2H delafossite AgCoO2 was studied in HSEsol, where its calculated band gap equals 2.5 eV.
Within r2SCAN meta-GGA, a neutral zirconium-site vacancy (site 3 of 3) in tetragonal Zr4CN3 (P4/mmm) (biaxial ε_∥ = +2.4% on (001), 32 atoms/cell) is found to have a density of states within about 0.4 eV of the Fermi level of 0.254 states/eV per atom.
Chlorine incorporated on the selenium sublattice (site 5 of 5) in trigonal Cd4Hg2SSe5 (P3m1) (1 out of 15) was studied in r2SCAN meta-GGA, where its substitution energy equals -0.1 eV.
Within r²SCAN+D3(BJ), K2S3 (Cmc21) is found to have a mean electronic relative permittivity of 3.870 and a long-wavelength refractive index (mean over directions) of 1.967.
hexagonal ordered Sn0.25Ge0.75 (P63mc) was studied in rSCAN, where its density of states within about 0.4 eV of the Fermi level equals 0.060 states/eV per atom.
Within HSE06 hybrid DFT, the (0001) surface of corundum-type In2O3 (R-3c) (9.7 Å thick) is found to have an electron affinity of 4.6 eV. Experimentally, In2O3 (Ia-3) has an electron affinity of 4.45 eV.
orthorhombic ordered Ru2Ge0.5Si0.5 (Pmn21) was studied in DFT (PBEsol), where its density of states within about 0.4 eV of the Fermi level equals 0.817 states/eV per atom.
A neutral O vacancy (10-fold site) in Hf3ZrO8 (I-42m) (24-atom cell) was studied in HSE06@PBE, where its calculated widest gap near the Fermi level equals 3.526 eV and its calculated gap between filled and empty levels equals 2.083 eV.
Within EAM (force field), the (11-20) surface of NiAl3 (R-3m) (4.2 Å film) is found to have a surface energy of 1.4 J/m².
Within DFT (PBE), the (10-10) surface of TiMoN2 (P-3m1) (4.9 Å film) is found to have a surface energy of 1.8 J/m².
Within MACE-MPA-0 (machine-learned potential), orthorhombic Al8N2As4SbP (Fmm2) is found to have a shear modulus (Hill average) of 30.33 GPa, a Young's modulus (Hill average) of 81.87 GPa, a highest zone-centre vibration of the computed cell of 440.1 cm⁻¹, an energy of mixing from Al4NAs2Sb and Al4NAs2P in the Pmm2 structure of 21.24 meV/atom, a Poisson's ratio (Hill average) of 0.349 and a Vickers hardness (empirical estimate) of 4.580 GPa.
Within DFT (PBE), the (100) surface of Cd2SeS (Pmn21) (8.6 Å film) is found to have a surface energy of 0.3 J/m².